According to HISS, a (110)-oriented surface of CuAg4La5 (space group P4/mmm, tetragonal) (10.4 Å film) has a density of electronic states g(E) within roughly 0.2 eV on either side of the Fermi level of 0.805 states/eV per atom. According to MS-PBEl, a (110)-oriented surface of AuPd4W (space group Pmmm, orthorhombic) (6.8 Å film) has a density of electronic states g(E) within roughly 0.2 eV on either side of the Fermi level of 0.570 states/eV per atom. According to WC, the (001) surface of Ti2Rh (space group I4/mmm) (19.4 Å film) has a density of electronic states g(E) within roughly 0.2 eV on either side of the Fermi level of 1.067 states/eV per atom. According to DFT (PBEsol), a (001) film of Ra2AuO3 (about 13 Å thick (on the ordered crystal's own axes)) has a density of electronic states g(E) within roughly 0.2 eV on either side of the Fermi level of 0.070 states/eV per atom.